DFT results

r2SCAN predicts that Nb3Si (I-4, no. 82) has a ΔHf of -0.45 eV/atom.
r2SCAN gives CoP (Pnma) (no spin) a ΔHf of -0.50 eV/atom. In the lab, CoP (Pnma) shows a formation enthalpy of -125.6 kJ/mol (298 K, relative to white phosphorus).
r2SCAN gives NaLi2Zn3P3 (R3m, no. 160) a ΔHf of -0.56 eV/atom.
r2SCAN gives Ra2PbWO6 (C2/m) a mass density of 9.32 g/cm^3, a signed distance to the hull of all other phases (positive above) of 46 meV atom⁻¹ and a cohesive energy of 5.57 eV/atom.
r2SCAN gives PdVTe (I-4m2, no. 119) a volume per atom of 21.2 Å³/atom.
HSEsol gives zinc phosphorus trisulfide (C2/m, no. 12) a calculated lowest direct bandgap of 3.55 eV, a mass density of 3.16 g/cm^3 and a signed distance to the hull of all other phases (positive above) of -2 meV atom⁻¹. As measured, it has a density of 3.18 g/cm³ (monoclinic).
PBE gives TiTaRu2 (Fm-3m) a net spin moment of 0.00 μB/atom.
r2SCAN predicts that kappa-phase Hf9Re4B has a calculated bandgap energy of 0.00 eV.
r2SCAN predicts that Cs3Er2Sb3 (Pmmn, no. 59) has a ΔHf of -0.84 eV/atom.
r2SCAN predicts that ThCu2P2 (P-3m1) has a mass density of 7.74 g/cm^3, a signed distance to the hull of all other phases (positive above) of 27 meV atom⁻¹ and a cohesive energy of 4.98 eV/atom.
PBEsol gives MoB3P5 (P3m1, no. 156) (compare: mixture) a volume V from the PBE functional revised for solids (PBEsol) of 12.96 Å³/atom and a PBEsol formation energy of -0.456 eV/atom.
r2SCAN gives NaTiO2 (I41/amd) a calculated lowest direct bandgap of 0.88 eV.